First-principles data

formula	symmetry	system	method	remark	result
gas-phase dissociative electron attachment e⁻ + FeCpCl → FeCl⁻ + Cp	-	-	B2GP-PLYP-D3(BJ)//ωB97X-D3(BJ)	not checked against measurements	thermochemical threshold energy at 0 K 2.28 eV
gaseous SnFBr2	-	name: dibromofluorotin	ωB97X-D3(BJ)	-	Hirshfeld charge on the Sn atom 0.53 e; Hirshfeld charge on the F atom -0.29 e; Hirshfeld charge on each Br atom -0.12 e; Hirshfeld spin population on the Sn atom 0.56; Hirshfeld spin population on the F atom 0.08; Hirshfeld spin population on each Br atom 0.18
a-ZrO$_{2}$	-	reaction Zr-O + NH3 → Zr-NH2 + H-O of one molecule with one Zr-O bond, at one 2.18 Å bond picked for a low product, with the attacked Zr bonded to 6 O, and the leaving O to 4 Zr at angles of 100°, 103° and 106° to the bond	r²SCAN on r²SCAN+rVV10 geometries	not checked against measurements; a learned potential made the glass; other bonds change too; the search is unsure in glasses with a metal	energy of the molecule beside the bond before it reacts (relative to the free gas and the empty glass) 0.23 eV
gas-phase reaction Se(OEt)2 → Se(OEt) + OEt	-	-	PBE0-D3(BJ)	-	Se-O distance to the leaving ligand in the reactant 1.777 Å; total Wiberg-Mayer bond order to the leaving ligand 0.88; relaxed force constant of the bond that breaks 355 N/m; Bader charge on the leaving ligand in the reactant -0.48 e; electronic dissociation energy to unrelaxed fragments 252 kJ/mol
non-crystalline In–Ga–Zn oxide with [In]:[Ga]:[Zn] = 4:1:1	-	O atom (neighbours In at 2.03 Å (which has 4 O), In at 2.14 Å (4 O), In at 2.17 Å (6 O); 2.0 Å from the defect) at an O vacancy (charge +2; the missing O was bonded to 4 In; nearest metals In at 2.2 Å, In at 2.2 Å, In at 2.7 Å, In at 3.4 Å and In at 3.7 Å), convolved with a 1 eV broadening function, energies calibrated on the observed peak of ZnO	LAK with a full core hole on r²SCAN geometries	not checked against measurements; a learned potential made the glass; includes a lasting rearrangement of the glass	peak cross-section of the O K-edge absorption (1st of 2 peaks) 1.14 Mb; peak cross-section of the O K-edge absorption (2nd of 2 peaks) 0.60 Mb
clean TiN(100)	-	reaction Mo(C6H6)2 → C12H11Mo* + H* (by C-H scission, on the surface's metal atoms), 1.16 nm² slab cell, gas phase at 10 Pa	transition-state theory on r²SCAN+rVV10	this method missed its lab check on sticking probabilities; a structure isn't fully relaxed	log10 of the reverse rate constant in s⁻¹ (250 °C) -14.1; log10 of the reaction probability per collision (250 °C) -6.5
wurtzite AlN with Ca on 8.33% of the cation sites and Hf on 8.33% of the cation sites	-	(0001) film at -1% biaxial strain, one quasi-random Al40Ca4Hf4N48 cell, single domain	DFT (PBEsol)	not checked against measurements	piezoelectric constant e33 1.57 C/m²; piezoelectric constant e31 -0.71 C/m²; piezoelectric constant e15 -0.44 C/m²; piezoelectric constant e31,f of a clamped film -1.36 C/m²
(NH$_{2}$ + H)/AlN(10$\bar{1}$0) (1 NH$_{2}$ per top Al site, 1 H per top N site)	-	etch step *Al + *NH2 + HBr(g) → *Al-Br + NH3(g) (HBr turning NH2 into NH3), A$_{cell}$ = 0.93 nm²	HSE06-D3(BJ)//r²SCAN+rVV10	not checked against measurements	reaction energy (from the separated reactants to the separated products) -1.00 eV; reaction energy (from the separated reactants to the separated products, at the best site found) -1.11 eV
Pd3Pb2As	Cmc21	r2SCAN structure, axes c < b < a	hybrid DFT (HSE06)	-	mean Fermi velocity 7.50 ×10⁵ m/s
2-atom Ag cluster on clean Si(100), p(2×2) asymmetric-dimer reconstruction	-	lowest-lying isomer found, unreacted with the support	HSE06+D3(BJ)//r²SCAN+rVV10	the same calculation in r2SCAN+rVV10 missed its lab check; may include a change of the surface itself; the program warned about an electronic state	binding energy per atom against isolated adatoms (positive if bound) 0.07 eV; energy to detach one atom as an isolated adatom 0.15 eV; binding energy per atom against free atoms (positive if bound) 2.62 eV
a single In adatom on Cu(100)	-	unreacted with the surface	RPBE	the same calculation in r2SCAN+rVV10 missed its lab check	binding energy against the free atom (positive if bound) 2.29 eV
aqueous conversion of [Ag(C6H5N3)(H2O)3]⁺ (tetrahedral, singlet, ligand bound by 1 ring N, protonated at ring N) to [Ag(C6H5N3)(H2O)]⁺ (linear, singlet, ligand bound by 1 ring N, protonated at ring N)	-	balanced by liquid water; ligand, in any protonation state: benzotriazole	ωB97M-V/SMD//B3LYP-D4 with 12 explicit outer waters and a learned potential's vibrations	not checked against measurements; unsure by about 10 kJ/mol	standard Gibbs energy change at 25 °C 12.0 kJ/mol
Zr2InC MAX phase	P63/mmc	-	r²SCAN + Boltzmann transport with electron-phonon scattering	this method missed its lab check	phonon-limited resistivity at 295 K (along a) 11.0 μΩ cm; phonon-limited resistivity at 295 K (along c) 61.9 μΩ cm; phonon-limited resistivity at 295 K (from the conductivity's mean over directions) 15.2 μΩ cm; electron mean free path at 295 K, as ρλ over the phonon-limited resistivity 13.9 nm
W single atom on suspended monolayer h-BN containing a four-atom vacancy cluster (N + 3 nearest neighbours)	-	as adsorbed, periodic sheet model with 68 atoms	HSE06+rVV10 on r²SCAN+rVV10 geometries	-	highest filled level relative to the vacuum (on the atom's side) -6.23 eV; lowest empty level relative to the vacuum (on the atom's side) -5.11 eV
gaseous VF4	-	name: vanadium tetrafluoride	ωB97M-V//ωB97X-D3(BJ)	a structure keeps a stray imaginary mode	change in the cation's energy on relaxing from the neutral's geometry -0.53 eV; change in the anion's energy on relaxing from the neutral's geometry -0.88 eV
bixbyite indium oxide	-	(V$_{In}$ + H$_{i}$) complex, q = -2, 6-fold coordinated In site, host In–O bond lengths 2.13–2.23 Å	DFT (r2SCAN)	such values missed their lab check	initial-state O 1s binding-energy shift from the perfect crystal (one atom 1.5 Å from the defect's centre) 0.06 eV; initial-state O 1s binding-energy shift from the perfect crystal (one atom 1.9 Å from the defect's centre) -1.30 eV; initial-state O 1s binding-energy shift from the perfect crystal (one atom 2.7 Å from the defect's centre, the lower in value of 2 sorts there) -1.54 eV; initial-state O 1s binding-energy shift from the perfect crystal (one atom 2.7 Å from the defect's centre, the higher in value of 2 sorts there) -1.42 eV; initial-state O 1s binding-energy shift from the perfect crystal (one atom 2.8 Å from the defect's centre) -1.56 eV; initial-state O 1s binding-energy shift from the perfect crystal (one atom 3.1 Å from the defect's centre) -1.55 eV
amorphous InGaZnO$_{4}$	-	In atom (neighbours O at 2.08, 2.28, 2.31, 2.38 and 2.47 Å; nearest metal Zn at 2.92 Å; 2.24 Å from the defect) with the most spin in its sphere at an O vacancy holding two H (charge +1; as one H on metal and a hydroxyl; the missing O was bonded to 1 In and 2 Ga; nearest metals Ga at 2.0 Å, Ga at 2.2 Å, In at 2.3 Å, Zn at 2.9 Å and Zn at 3.0 Å)	LAK on r²SCAN geometries	a learned potential made the glass; it may ionize in a larger cell; this form is never the stable one in HSE06	net s spin on the atom (in its PAW sphere) 0.204 electrons; net p spin on the atom (in its PAW sphere) 0.068 electrons; net d spin on the atom (in its PAW sphere) -0.005 electrons
RuO$_{4}$ on bare alpha-Al$_{2}$O$_{3}$(0001)	-	molecularly adsorbed at 0.73 per nm²	r²SCAN+rVV10	not checked against measurements; the gap nearly closes, so it's sensitive to the cell and method	adsorption energy (negative if bound) -1.56 eV
non-crystalline In–Ga–Zn oxide with [In]:[Ga]:[Zn] = 4:2:3	-	Ga atom (bonded to 4 O; 3.58 Å from the defect) at interstitial H (charge +1; as a hydroxyl; nearest metals Zn at 2.5 Å, Zn at 2.7 Å, Zn at 2.8 Å, In at 2.9 Å and Ga at 3.6 Å)	DFT (r2SCAN)	not checked against measurements; a learned potential made the glass; without the cell's charged background, about 0.2 eV higher per unit of positive charge; with the core hole its sign may differ	initial-state Ga 1s binding-energy shift (relative to its element's mean in the defect-free film) 0.07 eV; initial-state Ga 1s binding-energy shift (relative to the same atom without the defect) 0.13 eV
the reaction Ni(PF3)3* → Ni(PF3)2* + PF3* on Ni-terminated δ-Ni2Si(100) (axes b < a < c)	-	-	harmonic transition-state theory on rev-vdW-DF2	this method missed its lab check on barriers; a reactant or product has no intact minimum	log10 of the backward rate constant in s⁻¹ (300 °C, per site at unit coverages) 6.8
the reaction RhH(CO)4* → RhH(CO)3* + CO* on Rh(111)	-	-	harmonic transition-state theory on r²SCAN+rVV10//rev-vdW-DF2	the same calculation in rev-vdW-DF2 missed its lab check on barriers; the barrier may be far too high, as the path may not begin at the reactant's lowest pose; it probably has a faster way to split; the slab's lower magnetic state isn't used	log10 of the backward rate constant in s⁻¹ (300 °C, per site at unit coverages) 0.6; log10 of the reaction probability per collision from the gas (300 °C) 0.0
MoOI adsorbed on the Mo(111) surface	-	-	rev-vdW-DF2	-	zero-point energy change on adsorption 0.03 eV; net Bader charge on the adsorbate -0.92 e; work function change on adsorption (one adsorbate per 1.2 nm²) 0.14 eV; highest harmonic wavenumber of the adsorbate 610 cm-1
CH$_{3}$F on α-cristobalite SiO$_{2}$(101) with 2.4 trimethylsiloxy and 2.4 OH groups per nm²	-	molecularly adsorbed at 0.61 per nm²	rev-vdW-DF2//r²SCAN+rVV10	not checked against measurements; one of several forms of this termination	adsorption energy (negative if bound) -0.37 eV
CO$_{2}$(a) → CO(a) + O(a) on the Pt(111) facet	-	-	harmonic transition-state theory on r²SCAN+rVV10//rev-vdW-DF2	the same calculation in rev-vdW-DF2 missed its lab check on barriers	log10 of the forward rate constant in s⁻¹ (200 °C) 0.8; log10 of the forward rate constant in s⁻¹ (300 °C) 2.5; log10 of the forward rate constant in s⁻¹ (400 °C) 3.7; log10 of the backward rate constant in s⁻¹ (300 °C, per site at unit coverages) 3.0; log10 of the reaction probability per collision from the gas (300 °C) -9.2
ScCuSi	P$\bar{6}$2m	relaxed using the r2SCAN functional	LAK + Boltzmann transport with a constant mean free path	not checked against measurements	transverse orbital magnetoresistance Δρ/ρ (averaged over three axes, with field times mean free path at 100 T nm) 1.5 %; transverse orbital magnetoresistance Δρ/ρ (averaged over three axes, with field times mean free path at 1000 T nm) 57 %; longitudinal orbital magnetoresistance Δρ/ρ (averaged over three axes, with field times mean free path at 100 T nm) 0.55 %; longitudinal orbital magnetoresistance Δρ/ρ (averaged over three axes, with field times mean free path at 1000 T nm) 13 %
Ru at an Ta site in a-Ni$_{50}$Ta$_{50}$	-	site-averaged	DFT (r2SCAN)	this method missed its lab check; a learned potential made the glass; only 2 sites gave a value; sites were chosen for an easy hop of the host's atom	activation energy of the vacancy hop relative to Ta's own (barrier difference less binding) 1.06 eV
gas-phase reaction Ti(N(CH3)2)3Cp → Ti(N(CH3)2)3 + Cp	-	-	ωB97M(2)//PBE0-D3(BJ)	not checked against measurements	reaction enthalpy at 298 K 364.1 kJ/mol
HfO$_{2}$(001) (monoclinic, hydroxylated, bridging OH at 7.6 nm⁻²)	-	surface Hf atom (bonded to 6 O, and to Cl of the adsorbate; 1.1 Å below the adsorbate-free surface's top heavy atom) beside the adsorbed product of the step O-H* + TaCl5 → O-TaCl4* + HCl, coverage 0.95 × 10¹⁴ cm⁻²	r²SCAN on r²SCAN+rVV10 geometries	the product may have lower forms	Bader charge of Hf (ground state) 2.65 e; Bader charge of Hf (with the core hole, counting its charge) 2.78 e
AgMo$_{6}$Te$_{6}$	C2/m	structure optimized with r2SCAN, axes chosen so that a > c > b	r²SCAN + Boltzmann transport with a constant mean free path	not checked against measurements; without dispersion, so weakly bound layers or chains may lie too far apart	transverse orbital magnetoresistance Δρ/ρ (averaged over three axes, with field times mean free path at 100 T nm) 0.55 %; transverse orbital magnetoresistance Δρ/ρ (averaged over three axes, with field times mean free path at 1000 T nm) 26 %; longitudinal orbital magnetoresistance Δρ/ρ (averaged over three axes, with field times mean free path at 100 T nm) 0.30 %; longitudinal orbital magnetoresistance Δρ/ρ (averaged over three axes, with field times mean free path at 1000 T nm) 12 %
reaction Ru(chd)* + O* → Ru* + cyclo[CH(O)CH2CH2CHCHCH]* on Ru(10-11)	-	chd: 1,3-cyclohexadiene	RPBE//rev-vdW-DF2	the saddle is only one stage's, and another may be higher; DFT didn't follow the whole path	activation barrier from the separately adsorbed reactants 2.15 eV
the reaction CH2CHOH* → CH2COH* + H* on Ir(111)	-	-	r²SCAN+rVV10//rev-vdW-DF2	the same calculation in rev-vdW-DF2 missed its lab check	activation barrier from the adsorbed reactant 0.45 eV; energy of the transition state relative to the gas-phase reactant -1.38 eV
the gas-phase dissociative electron attachment e⁻ + LaEtCl2 → LaCl2⁻ + C2H5	-	-	B2GP-PLYP-D3(BJ)//ωB97X-D3(BJ)	not checked against measurements	thermochemical threshold energy at 0 K 1.39 eV